DFT results

Compound & System & Functional & Remark & Result \\
\hline
bare Cu(100) & ordered monolayer of the thiol C2H6S (R-SH → RS* + ½ H2, R = ethyl), 5.26 molecules per nm², 2 per cell & rev-vdW-DF2 & without the metal adatoms that real thiolates bind & average number of molecule–surface bonds 4 per molecule; mean molecule–substrate sulfur–copper bond distance 2.34 Å \\
bare Ru(0001) & ordered monolayer of the phosphonic acid C2H7O3P (R-PO(OH)2 → RPO3H* + ½ H2, R = ethyl), 3.17 molecules per nm², 1 per cell & rev-vdW-DF2 & - & average number of molecule–surface bonds 3 per molecule; mean molecule–substrate oxygen–ruthenium bond distance 2.25 Å \\
bare monoclinic HfO2(-111) & ordered monolayer of the thiol C12H10S (R-SH → RS* + H*, R = biphenyl-4-yl, H* on a surface anion), 4.58 molecules per nm², 2 per cell & rev-vdW-DF2 & protons moved, so the layer isn't quite the equation's product & average number of molecule–surface bonds 1.5 per molecule; mean molecule–substrate sulfur–hafnium bond distance 2.98 Å \\
clean Mo(110) & ordered monolayer of the phosphonic acid C6H7O3P (R-PO(OH)2 → RPO3H* + ½ H2, R = phenyl), 3.58 × 10¹⁴ molecules/cm², 1 per cell & rev-vdW-DF2 & - & average number of molecule–surface bonds 3 per molecule; mean molecule–substrate oxygen–molybdenum bond distance 2.28 Å \\